Computed values

the transition state of the gas-phase protolysis GeH3OCH3 + CH3OH → GeH2(OCH3)2 + H2, singlet path by ωB97X-D3(BJ) -> length of the Ge-H bond being cleaved 1.92 Å, Ge-H Mayer bond order (breaking bond) 0.49, length of the H-O bond being cleaved 1.14 Å, H-O Mayer bond order (breaking bond) 0.51, r(Ge–O) for the bond being formed 1.98 Å, Mayer bond order (MBO) of the Ge–O bond being formed 0.54